First-principles data

When the (11-20) surface of AlBN2 (R3m, rhombohedral) (thickness t = 8.5 Å) is calculated with PBE, the ionisation energy is 5.00 eV.